Computed values

Task: estimate the r2SCAN+rVV10 result for Ti4CdC2As (space group P-6m2) (constrained to the Hf4CdC2As lattice).
Answer: calculated band gap 0.00 eV

Q: What does HSEsol give for Mg3Al2O6 (space group R3m)?
A: The calculated band gap is 5.45 eV.